DFT results

Q: What does HSE06-D3(BJ)//r2SCAN+rVV10 give for the reaction O-H* + In(acac)3 → O-In(acac)2* + Hacac (first ligand exchange) on OH-terminated β-Ga$_{2}$O$_{3}$(010) with 5.8 terminal OH/nm² plus 5.8 bridging OH/nm² (1.37 nm² cell) (remark: r2SCAN+rVV10 missed its lab check on barriers; the saddle may be that of another motion)?
A: The ΔE‡_overall, largest rise from any state to a subsequent one, desorption step included is 1.19 eV.

Q: What does rev-vdW-DF2//r2SCAN+rVV10 give for the etch step *Ta + *OH + HCl(g) → *Ta-Cl + H2O(g) (HCl turning OH into H2O) on amorphous Ta$_{2}$O$_{5}$ with an OH coverage of 4.7 nm⁻² (1.27 nm² cell) (remark: not checked against measurements; a barrierless path may exist; a better way to the gas may need less; a higher saddle may lie on the way; one patch of a glass that a learned potential made; the saddle covers only a later part of the step; the surface is metastable, as it has a lower form)?
A: The max_(i<j) (E$_{j}$ − E$_{i}$) along the reaction path, including desorption is 1.49 eV.

Task: estimate the RPBE on rescaled rev-vdW-DF2 geometries result for B outdiffusion at Ir(211) (stepped surface) (1.4 B atoms/nm², from its most stable site up to 2.15 Å deep to that on the surface) (remark: not checked against measurements; the saddle leads to a state with a displaced host atom).
Answer: overall classical barrier height (ZPE excluded) 0.56 eV

Q: What does BEEF-vdW on rescaled rev-vdW-DF2 geometries give for outward O diffusion at NiSi(010) (Ni/Si termination) (axes b < a < c, 1.7 O atoms/nm², from its most stable site 2.15 to 4.3 Å deep to that up to 2.15 Å deep) (remark: not checked against measurements; metastable, as a structure with a displaced host atom lies lower; the saddle leads to a state with a displaced host atom)?
A: The overall classical barrier height (ZPE excluded) is 0.10 eV.

Task: estimate the rev-vdW-DF2 result for O diffusion into the Si/Ti-terminated TiSi(210) surface (axes b < c < a, 1.0 O atoms/nm², from its most stable site up to 2.15 Å deep to that 2.15 to 4.3 Å deep) (remark: not checked against measurements; a host atom moved far off its site).
Answer: overall classical barrier height (ZPE excluded) 1.23 eV, barrier zero-point correction ΔZPE -0.01 eV and frequency factor at 300 °C 5.4e+12 s⁻¹

Q: What does r2SCAN+rVV10 give for the ligand transfer F* + GeCl4 → Cl* + GeFCl3, which hands Cl to a top Zn atom (originally bonded to 4 F and 1 O) on fluorine-passivated wurtzite ZnO(10$\bar{1}$0) with 11.9 fluorine atoms per nm² (1.34 nm² cell) (remark: this method missed its lab check on barriers; a more strongly bound state lies off this path; the surface is metastable, as it has a lower form)?
A: The max_(i<j) (E$_{j}$ − E$_{i}$) along the reaction path, including desorption is 0.51 eV.

Task: estimate the RPBE on rescaled rev-vdW-DF2 geometries result for N diffusing outward at the Ru(10$\bar{1}$1) surface (1.5 N atoms/nm², from its most stable site 2.15 to 4.3 Å deep to that up to 2.15 Å deep) (remark: the same calculation in rev-vdW-DF2 missed its lab check).
Answer: overall classical barrier height (ZPE excluded) 1.09 eV

Q: What does rev-vdW-DF2 give for outward diffusion of H at the Pt(111) surface (the most weakly bound atom of an adsorbed layer of 10.6 H atoms/nm² (5 per cell), with the others left on the surface, from its most stable site up to 2.15 Å deep to that on the surface) (remark: not checked against measurements)?
A: The overall classical barrier height (ZPE excluded) is 0.13 eV, the barrier zero-point correction ΔZPE is -0.01 eV and the frequency factor at 300 °C is 8.4e+12 s⁻¹.

Q: What does RPBE//r2SCAN+rVV10 give for the ligand transfer F* + SiHCl(CH3)2 → Cl* + SiHF(CH3)2, which hands Cl to the added Hf atom (originally bonded to 6 F) on HfF4(100) with one added HfF4 unit (1.52 nm² cell) (remark: r2SCAN+rVV10 missed its lab check on barriers; a more strongly bound state lies off this path)?
A: The max_(i<j) (E$_{j}$ − E$_{i}$) along the reaction path, including desorption is 0.76 eV.

Task: estimate the HSE06-D3(BJ)//r2SCAN+rVV10 with a ωB97M-V cluster correction result for the reaction Si-H* + Zr(NEtMe)4 → Si-NEtMe* + ZrH(NEtMe)3 (ligand's swap with surface hydrogen) on Si(100)-2×1 fully terminated by H–Si–Si–H dimers (1.18 nm² cell) (remark: not checked against measurements; the saddle covers only part of the step).
Answer: effective activation barrier E$_{eff}$ (maximum height of any state above any preceding state, desorption included) 1.29 eV

Q: What does r2SCAN+rVV10 give for the reaction N-H* + N-Al(NH2)2* → (N)2Al(NH2)* + NH3 (condensation; following N-H* + AlMe3 → N-AlMe2* + CH4 and then N-AlMe2* + NH3 → N-AlMe(NH2)* + CH4 and then N-AlMe(NH2)* + NH3 → N-Al(NH2)2* + CH4; the grafted Al is bonded to one N and two NH2 of the surface) on β-Si$_{3}$N$_{4}$(0001) (NH$_{2}$: 6.0/nm², NH: 6.0/nm²) (1.50 nm² cell) (remark: not checked against measurements; the path ends above the lowest product, and the step's own rise may be far lower)?
A: The effective activation barrier E$_{eff}$ (maximum height of any state above any preceding state, desorption included) is 1.32 eV.

Task: estimate the rev-vdW-DF2//r2SCAN+rVV10 result for the ligand transfer F* + CH3COOH → CH3COO* + HF, which hands CH3COO to a top Zr atom (originally bonded to 6 F) on β-ZrF$_{4}$ (100) surface (1.54 nm² cell) (remark: r2SCAN+rVV10 missed its lab check on barriers; a lower path may exist; the product has a lower form).
Answer: max_(i<j) (E$_{j}$ − E$_{i}$) along the reaction path, including desorption 1.86 eV

Q: What does RPBE//r2SCAN+rVV10 give for the reaction GeCl3* + H* → GeCl2* + HCl(g) (elimination from an adsorbed fragment; the group's Cl leaves with the other site's H) at neighbouring atoms of two dimers in one row (Ge-GeCl3 and Ge-H) on otherwise hydrogen-covered germanium (001)-(2×1) surface (2.56 nm² cell) (remark: not checked against measurements; the path ends above the lowest product, and the step's own rise may be far lower; the path's product lies well above the lowest)?
A: The ΔE‡_overall, largest rise from any state to a subsequent one, desorption step included is 1.84 eV.

Q: What does HSE06-D3(BJ)//r2SCAN+rVV10 with a ωB97M-V cluster correction give for the etch step (*Si)3CH + OH(g) → (*Si)3C• + H2O(g) (OH• taking H) on 4H-SiC(000-1), with one H on each top C atom (0.98 nm² cell) (remark: r2SCAN+rVV10 missed its lab check on barriers; no saddle was found; on the hexagonally stacked one of this polytype's two terraces; semilocal DFT tends to lower or remove radicals' barriers)?
A: The max_(i<j) (E$_{j}$ − E$_{i}$) along the reaction path, including desorption is 0.28 eV.

Q: What does HSE06-D3(BJ)//r2SCAN+rVV10 give for the reaction O-H* + SiH3(NiPr2) → O-SiH3* + HNiPr2 (first ligand exchange) on hydroxylated monoclinic ZrO2(-111), with 2.3 terminal OH, 2.3 bridging OH and 2.3 H2O per nm² (1.33 nm² cell) (remark: r2SCAN+rVV10 missed its lab check on barriers; other bonds change too; the path ends above the lowest product, and the step's own rise may be far lower)?
A: The ΔE‡_overall, largest rise from any state to a subsequent one, desorption step included is 1.04 eV.

Task: estimate the RPBE//r2SCAN+rVV10 result for the ligand transfer F* + HCOOH → HCOO* + HF, which hands HCOO to a top In atom (originally bonded to 6 F) on (01$\bar{1}$2) facet of InF$_{3}$ (1.17 nm² cell) (remark: r2SCAN+rVV10 missed its lab check on barriers; a lower path may exist; the barrier may be largely the molecule's release from another site; the product has a lower form).
Answer: max_(i<j) (E$_{j}$ − E$_{i}$) along the reaction path, including desorption 1.24 eV